crystal, space group, system, theory, strain energy per atom [meV per atom], direction-averaged in-plane stress σ_ip (positive for tension) [GPa]
USbBi, P4/nmm, ε_biax = +1.2% in the (001) plane, PET-OMat-S (machine-learned potential), 4.081, 1.867